Simulation summary

| crystal | symmetry | method | result |
|---|---|---|---|
| Hf4InGaP2 | P-6m2 | DFT (r2SCAN) | average Bader volume per Hf atom 15.4 Å3; average Bader volume per In atom 29.0 Å3; average Bader volume per Ga atom 24.4 Å3; average Bader volume per P atom 21.6 Å3 |
| BaNbAs | P4/nmm | r²SCAN+rVV10 | average Bader volume per Ba atom 42.3 Å3; average Bader volume per Nb atom 17.8 Å3; average Bader volume per As atom 30.2 Å3 |